PuIn$_{2}$ [#65]
functional: optB86b-vdW
remark: not the ground state; doubtful: it includes the strain energy of another functional's geometry
formation enthalpy: -0.3 eV atom⁻¹

Mn$_{2}$Pt$_{2}$PdNi [#99]
functional: LDA
remark: doubtful: it relaxed to a cell whose proportions differ from the given one's by over 8%
formation enthalpy: 0.0 eV atom⁻¹

ZrPd2NiSi4 [Pm]
functional: OFR2
remark: doubtful: it includes the strain energy of another functional's geometry
formation enthalpy: -0.5 eV atom⁻¹

SiSTe [P2/m]
functional: HSE06
remark: doubtful: it includes the strain energy of another functional's geometry
formation enthalpy: -0.2 eV atom⁻¹

CeNiAlGa$_{3}$ [#63]
functional: LDA
remark: doubtful: it includes the strain energy of another functional's geometry
formation enthalpy: -0.5 eV atom⁻¹

Sc$_{3}$Ru$_{2}$Pt [#123]
functional: r²SCAN
formation enthalpy: -0.9 eV atom⁻¹

BaIrGeO$_{6}$ [#149]
functional: LDA
remark: doubtful: it includes the strain energy of another functional's geometry
formation enthalpy: -1.8 eV atom⁻¹

Nb$_{4}$AlSn [#97]
functional: r2SCAN+SOC
formation enthalpy: -0.1 eV atom⁻¹

NaLuTe2 [P3m1], P3m1 order with 25% unlike pairs
functional: PBEsol
formation enthalpy: -1.0 eV atom⁻¹

LiFeSe$_{2}$ [#141]
functional: PBEsol
formation enthalpy: -0.5 eV atom⁻¹

Zr$_{2}$TiAg$_{3}$ [#123]
functional: PBEsol
formation enthalpy: 0.0 eV atom⁻¹

RuRhFe2P4 [Pm]
functional: TM
remark: doubtful: it includes the strain energy of another functional's geometry
formation enthalpy: -0.6 eV atom⁻¹

Ti$_{5}$In$_{4}$Si [#123]
functional: r²SCAN
formation enthalpy: -0.3 eV atom⁻¹

InSbS$_{2}$ [#160]
functional: HSE06
remark: doubtful: it includes the strain energy of another functional's geometry
formation enthalpy: -0.2 eV atom⁻¹

MoAu$_{4}$ [#12]
functional: PBEsol
formation enthalpy: 0.2 eV atom⁻¹

MgNi$_{5}$Sn [#123]
functional: BLYP
formation enthalpy: -0.1 eV atom⁻¹

Ag$_{2}$RuBr$_{6}$ [#148]
functional: r2SCAN+rVV10
formation enthalpy: -0.6 eV atom⁻¹

Ti$_{6}$Mn$_{5}$Al [#71]
functional: SevenNet-0 (machine-learned potential)
formation enthalpy: -0.4 eV atom⁻¹

CaMgCu2Sb2 [P-3m1]
functional: HSE06
remark: doubtful: it includes the strain energy of another functional's geometry
formation enthalpy: -0.6 eV atom⁻¹

SrPtTeO6 [P312]
functional: PBEsol
formation enthalpy: -1.5 eV atom⁻¹

SrCaSSe [#160]
functional: SCAN+rVV10
formation enthalpy: -2.4 eV atom⁻¹

NbW$_{2}$Al [#141]
functional: TM
remark: doubtful: it includes the strain energy of another functional's geometry
formation enthalpy: 0.1 eV atom⁻¹

Ga$_{2}$GeO [#122]
functional: PBEsol
formation enthalpy: -0.6 eV atom⁻¹

Fe$_{5}$In [#65]
functional: MACE-MPA-0 (machine-learned potential)
formation enthalpy: 0.2 eV atom⁻¹